First-principles data

With r²SCAN, we obtain for Ag$_2$Hg$_7$P$_8$Br$_6$ [C2/m] an electron effective mass m* of 0.58 m0.